Computed values

r²SCAN+SOC gives Ti6Ga2Se (space group Fm-3m) a formation energy of -0.36 eV per atom. vdW-DF-cx predicts that orthorhombic Au₂In (space group Cmc2₁, No. 36) (remark: doubtful: it includes the strain energy of another functional's geometry) has a formation energy of -0.11 eV per atom. r²SCAN gives monoclinic Ta₃MoIr₈Co₄ (space group Cm, No. 8) a formation energy of -0.42 eV per atom. SevenNet-0 (machine-learned potential) gives orthorhombic InAl₆N₇ (space group Imm2, No. 44) a formation energy of -1.20 eV per atom. r²SCAN+rVV10 predicts that Ir2CoGe4 (space group C2/m) (remark: doubtful: it includes the strain energy of another functional's geometry) has a formation energy of -0.20 eV per atom. mBEEF predicts that cubic SrRhAs (space group P2₁3, No. 198) (remark: doubtful: it includes the strain energy of another functional's geometry) has a formation energy of -1.00 eV per atom. optB88-vdW gives tetragonal ordered CaY₂Al₀.₅Ga₀.₅O (space group I4/mmm, No. 139) (remark: doubtful: it includes the strain energy of another functional's geometry) a formation energy of -1.55 eV per atom. optPBE-vdW gives tetragonal Co₁₁NiZn₄C₂ (space group I4mm, No. 107) (remark: doubtful: it includes the strain energy of another functional's geometry) a formation energy of 0.03 eV per atom. r²SCAN predicts that hexagonal MoNiP (space group P6̄2m, No. 189) has a formation energy of -0.58 eV per atom. MS-B86bl predicts that tetragonal HfZrAg (space group P4/mmm, No. 123) (remark: doubtful: it includes the strain energy of another functional's geometry) has a formation energy of -0.16 eV per atom. MS0 predicts that tetragonal Y₂Sc₂Cu₄O₄TeSe₃ (space group I4mm, No. 107) (remark: doubtful: it includes the strain energy of another functional's geometry) has a formation energy of -1.97 eV per atom. LDA predicts that triclinic ordered Ta₀.₅Nb₀.₅W₂ (space group P1̄, No. 2) has a formation energy of -0.09 eV per atom. MACE-MPA-0 (machine-learned potential) predicts that tetragonal Sc₅RhAg₄ (space group P4/mmm, No. 123) has a formation energy of -0.43 eV per atom. PET-MAD-S 1.6 (machine-learned potential) predicts that triclinic Cs₆Sn₂Bi₃Sb₃ (space group P1, No. 1) has a formation energy of -0.50 eV per atom. LDA gives orthorhombic Al₆P₅As (space group C222, No. 21) (remark: doubtful: it includes the strain energy of another functional's geometry) a formation energy of -0.61 eV per atom. LDA predicts that tetragonal Pb₃Sn₂S₄Se (space group I4mm, No. 107) (remark: doubtful: it includes the strain energy of another functional's geometry) has a formation energy of -0.53 eV per atom. vdW-DF2 gives tetragonal TiCuSb (space group I4/mmm, No. 139) a formation energy of -0.06 eV per atom. PET-OMat-S+D3(BJ) (machine-learned potential) gives orthorhombic ordered GaP₀.₂Sb₀.₈ (space group Imm2, No. 44) a formation energy of -0.12 eV per atom. PBEsol gives orthorhombic calcium iridate (CaIrO₃) (space group Cmcm, No. 63) a formation energy of -1.79 eV per atom. r²SCAN predicts that trigonal Pt₂Au (space group P3̄m1, No. 164) has a formation energy of 0.04 eV per atom. PBEsol gives rhombohedral Ba₄Pd₂Au (space group R3̄m, No. 166) a formation energy of -0.46 eV per atom. r²SCAN+D3(BJ) predicts that a 2D sheet of monoclinic Cu₂HfSe₃ (space group P2₁/m, No. 11) (layer number N = 1) has a formation energy of -0.71 eV per atom. rSCAN predicts that tetragonal bismuth orthoniobate (BiNbO₄) (space group I4₁/a, No. 88) (remark: doubtful: it includes the strain energy of another functional's geometry) has a formation energy of -2.24 eV per atom. r²SCAN gives monoclinic ordered Ga₀.₂In₀.₈As₀.₃P₀.₁Sb₀.₆ (space group Pm, No. 6) a formation energy of -0.26 eV per atom. PET-MAD-S 1.6 (machine-learned potential) predicts that triclinic Bi₃SbAsSe₂ (space group P1̄, No. 2) has a formation energy of -0.14 eV per atom. PBEsol predicts that triclinic Hf₂Zr₄S₃ (space group P1̄, No. 2) has a formation energy of -1.16 eV per atom. WC gives cubic BaSrCoVO₆ (space group F4̄3m, No. 216) a formation energy of -2.32 eV per atom. SevenNet-l3i5 (machine-learned potential) predicts that monoclinic Sr₂BaCd₃Pb₂Te₈ (space group C2/m, No. 12) has a formation energy of -0.84 eV per atom. PET-OMAD-S (machine-learned potential) gives Sc8RuCu2 (space group C2/m) a formation energy of -0.25 eV per atom. LDA predicts that Cd2GeAs4 (space group Pnma) (remark: doubtful: it includes the strain energy of another functional's geometry) has a formation energy of -0.02 eV per atom. HSE06 predicts that monoclinic Mg₅Pd₆Sn (space group P2/m, No. 10) (remark: doubtful: it includes the strain energy of another functional's geometry) has a formation energy of -0.86 eV per atom. r²SCAN+D3(BJ) gives a sheet of Zr2TiSn2Se10 (space group C2/m) (1 layer) a formation energy of -0.95 eV per atom.